First-principles data

Crystal, Space group, System, Method, Result
Be3Rh2I12, P622, (20-21) surface, DFT-r2SCAN, surface energy 0.10 J/m2
monoclinic Cu16InPSe24Sn8Te7Zn7, "Cm, no. 8", -, HSEsol, volume 23.9 Å³/atom